r2SCAN+rVV10 predicts that the reaction O-H* + BEt3 → O-BEt2* + C2H6 (first ligand exchange) on SiO2(101) (α-cristobalite, 4.9 single silanols/nm²) (1.63 nm² cell) has an E_HOMO − E_vac of the slab after the reaction step with any gaseous product removed of -6.91 eV, an energy of the slab's lowest unoccupied state relative to the vacuum level after reaction and removal of any gas-phase product of -1.41 eV and a μ_after − μ_before for the surface in this step (per cell, outward component, without any gaseous product) of 0.14 e Å.
r2SCAN+rVV10 gives the reaction GeH2C4H9* → GeH3* + CH2C(CH3)2(g) (β-hydride elimination; the group's β H atom goes to the Ge atom that bore the alkyl) at the two atoms of one dimer (Ge-GeH2C4H9 and Ge-H) on otherwise H-covered Si(001)-2×1, with its top layer of Ge (2.36 nm² cell) (remark: its k-points omit Γ, so the gap may be too wide) an ε_HOMO of the starting slab relative to the vacuum level of -5.15 eV, a vacuum-referenced LUMO level of the slab prior to the reaction of -3.14 eV and an E_HOMO − E_vac of the slab after the reaction step with any gaseous product removed of -5.30 eV.